DFT results

We ran r2SCAN on BaMgSiO4 [P63] and found that its formation energy is -3.2 eV per atom.

When DyNaSe2 [R-3m] is calculated with r2SCAN+rVV10, the formation energy is -2.0 eV per atom.

We ran r2SCAN+rVV10 on Cd2GeSiP4 [I-4] and found that its formation energy is -0.2 eV per atom.

We ran r2SCAN+rVV10 on Ge7Sc3 [Cmmm] and found that its formation energy is -0.5 eV per atom.

When Sb4TeS2 [R-3m] is calculated with r2SCAN+D4, the formation energy is -0.1 eV per atom.

When CuInMg2S4 [Pmn2_1] is calculated with r2SCAN, the formation energy is -1.1 eV per atom.

When Ag16Cu8AuP7Se32 [P1] is calculated with r2SCAN, the formation energy is -0.1 eV per atom.

We ran r2SCAN+rVV10 on Hf4N4Zr [I4/m] and found that its formation energy is -1.8 eV per atom.

When BiPb31Se32 [Pm-3m] is calculated with r2SCAN+rVV10, the formation energy is -0.6 eV per atom.

When N2Ti4Zn [R-3m] is calculated with r2SCAN, the formation energy is -1.3 eV per atom.

We ran PBEsol on As3CuSn2 [Cc] and found that its formation energy is 0.0 eV per atom.

We ran r2SCAN on 2H-NaS2Ta and found that its formation energy is -1.4 eV per atom.

We ran HSE06 on Mg2O4Zr [P4_122] and found that its formation energy is -3.1 eV per atom.

When In3N2Y7 [Cmmm] is calculated with r2SCAN, the formation energy is -1.0 eV per atom.

We ran r2SCAN+rVV10 on Na2O4Se [Fddd] and found that its formation energy is -1.5 eV per atom. Experimentally, it has a formation enthalpy of -1069 kJ/mol (298 K).

When Al15As17S48 [Cm] (treated as non-magnetic) is calculated with optB86b-vdW, the formation energy is -0.6 eV per atom.